{"compound": "Na2ErSbS4", "space_group": "P2/m", "method": "r2SCAN", "ΔE(VB1–VB2) [eV]": 1.17}
{"compound": "Rb2NiS2", "space_group": "Immm, No. 71", "method": "r2SCAN+rVV10", "ΔE(VB1–VB2) [eV]": 0.69}
{"compound": "Li2SeO4 (lithium selenate)", "space_group": "R-3, No. 148", "method": "r2SCAN", "ΔE(VB1–VB2) [eV]": 0.00}
{"compound": "half-Heusler VRuSb", "method": "r2SCAN", "ΔE(VB1–VB2) [eV]": 0.00}
{"compound": "Pb5Bi17O23(PO4)5", "space_group": "Cm, No. 8", "method": "r2SCAN", "ΔE(VB1–VB2) [eV]": 0.01}
{"compound": "Rb6MgS4", "space_group": "P63mc", "method": "r2SCAN+rVV10", "ΔE(VB1–VB2) [eV]": 0.07}
{"compound": "BaGa4Te7", "space_group": "Pmn2_1, No. 31", "method": "r2SCAN+rVV10", "ΔE(VB1–VB2) [eV]": 0.00}
{"compound": "ordered Rb0.5Li0.5BCl4", "space_group": "R-3, No. 148", "method": "r2SCAN", "ΔE(VB1–VB2) [eV]": 0.00}
{"compound": "SrTi(PO4)2", "space_group": "C2/m, No. 12", "method": "r2SCAN", "ΔE(VB1–VB2) [eV]": 0.09}
{"compound": "KCrO3F (potassium fluorochromate)", "space_group": "P1, No. 1", "method": "r2SCAN", "ΔE(VB1–VB2) [eV]": 0.06}
{"compound": "Ga4Se3", "space_group": "Pnnm, No. 58", "method": "r2SCAN", "ΔE(VB1–VB2) [eV]": 0.15}
{"compound": "Ba2BN2Br", "space_group": "R-3m, No. 166", "method": "r2SCAN+rVV10", "ΔE(VB1–VB2) [eV]": 0.02}